Calculated properties

With HSE, we obtain for ordered Sc₀.₂₅Al₀.₇₅N in Amm2 an a of 3.171 Å, a unit-cell edge length b of 6.378 Å and a cell length c of 9.001 Å.
With SOGGA11, we obtain for La2ZnO2 in I4/mmm an electronic DOS in a window of about ±0.4 eV centered on the Fermi energy of 0.587 states/eV per atom.